DFT results

NiPtMoTi [Pmmm, no. 47], cell parameters taken from VMoPtNi
functional: DFT (PBEsol)
density of states within about 0.2 eV of the Fermi level: 0.729 states/eV per atom
mean Fermi velocity: 4.096 10⁵ m/s
largest spin moment on one atom: 0.000 μB
Drude plasma energy (mean over directions): 5.647 eV
resistivity times mean free path, ρλ (mean over directions): 8.055 10⁻¹⁶ Ω m²

Al$_3$PSb$_2$ [Imm2, no. 44], biaxially strained by +4.5% in the (001) plane
functional: DFT (PBEsol)
calculated smallest direct gap: 0.761 eV

cubic aluminum nitride [F-43m, no. 216], [111] axis strained uniaxially by +0.75%
functional: PBE0
calculated band gap: 5.26 eV
measured: unstrained AlN (zincblende, F-43m): band gap 5.34 eV

wurtzite indium antimonide, [0001] axis strained uniaxially by -0.75%
functional: DFT (r2SCAN)
mean transverse strain: 0.152 %

CdZnBeS$_2$Se [P2$_1$, no. 4]
functional: SG4
remark: doubtful: it includes the strain energy of another functional's geometry
formation energy: -0.72 eV per atom

KLi2CuO2 [I4/mmm]
functional: SOGGA
remark: without LO-TO splitting
highest zone-center phonon frequency: 640 cm⁻¹

RhIrMo$_2$ [P4/mmm, no. 123]
functional: AM05
density of states within about 0.2 eV of the Fermi level: 0.527 states/eV per atom
mean Fermi velocity: 6.852 10⁵ m/s

ditantalum silicide [I4/mcm, no. 140], biaxially strained by -3% in the (001) plane
functional: DFT (r2SCAN)
lattice constant a: 5.986 Å
lattice constant c: 5.204 Å
density: 13.89 g/cm³
mean distance to the nearest neighbour: 2.590 Å
shortest distance from Ta to its first shell of neighbours: 2.590 Å
longest distance from Ta to its first shell of neighbours: 3.256 Å
measured: unstrained Ta2Si (CuAl2 type, I4/mcm): a = 6.157, c = 5.04 Å; unstrained Ta2Si (I4/mcm): density 13.54 g/cm³ (X-ray)

ZnInAsSe [R3m]
functional: DFT (PBEsol)
volume: 25.4 Å³ per atom

AuInTe4 [C2/m]
functional: HSEsol+SOC
volume: 28.0 Å³ per atom

silver zinc phosphate [I-4, no. 82], +1.6% (001) biaxial strain, out-of-plane dimension fixed
functional: PBEsol+U
remark: without LO-TO splitting
highest zone-center phonon frequency: 978 cm⁻¹

TlPtHfLi [F-43m, no. 216]
functional: DFT (PBEsol)
mean electron effective mass: 1.30 electron masses

Zr2AlSb3 [P-4m2]
functional: optB88-vdW
volume: 23.0 Å³ per atom

MgZrSc$_2$ [Pmm2, no. 25]
functional: PET-OMat-S (machine-learned potential)
volume: 23.6 Å³ per atom

SrPt3Si2 [P6/mmm]
functional: revTPSS
remark: doubtful
density of states within about 0.2 eV of the Fermi level: 0.490 states/eV per atom

Zn$_2$SO [Pmc2$_1$, no. 26]
functional: M06-2X
calculated band gap: 5.20 eV
measured: ZnO0.5S0.5 (alloy): band gap 2.6 eV (films by pulsed laser deposition and ALD)